Calculated properties

When thermal ALD of Ti5Si3 on Si/Ti-terminated Ti5Si3(0001) from Ti(CH3)2Cp2, then SiH3Cl (doses: 10 Pa for 2 s then 100 Pa for 10 s, with 5 s purges) is calculated with a mean-field microkinetic model on RPBE//rev-vdW-DF2 (worse than guessing on published processes) (remark: this model missed its lab check; the model has no sink for the precursor's carbon, so any that stays limits growth; no growth of Ti5Si3; that may be false, as this functional puts deposition too far uphill), the net growth per cycle (GPC) of Si at 100 °C is 0.00 atoms/nm², the net growth per cycle (GPC) of Ti at 100 °C is 0.00 atoms/nm², the net growth per cycle (GPC) of Si at 200 °C is 0.00 atoms/nm², the net growth per cycle (GPC) of Ti at 200 °C is 0.00 atoms/nm², the net growth per cycle (GPC) of Si at 300 °C is 0.00 atoms/nm² and the net growth per cycle (GPC) of Ti at 300 °C is 0.00 atoms/nm².
We ran a mean-field microkinetic model on optB88-vdW//rev-vdW-DF2 (worse than guessing on published processes) on thermal ALD of TiSi2 on Si/Ti-terminated C54-TiSi2(131) (axes a < b < c) from Ti(N(CH3)2)3Cp, then SiH4, then H2 (doses: 10 Pa for 2 s then 100 Pa for 10 s then 100 Pa for 10 s, with 5 s purges) (remark: this model missed its lab check; the precursor already loosens a ligand as it lands; the model has no sink for the precursor's carbon, so any that stays limits growth; saturation is unsure, as dense layers rebuild the surface; no growth of TiSi2, with solid SiC favoured; that may be false, as this functional puts deposition too far uphill) and found that its net growth per cycle (GPC) of Si at 100 °C is 0.00 atoms/nm², its net growth per cycle (GPC) of Ti at 100 °C is 0.00 atoms/nm², its net growth per cycle (GPC) of Si at 200 °C is 0.00 atoms/nm², its net growth per cycle (GPC) of Ti at 200 °C is 0.00 atoms/nm², its net growth per cycle (GPC) of Si at 300 °C is 0.12 atoms/nm² and its net growth per cycle (GPC) of Ti at 300 °C is 0.057 atoms/nm².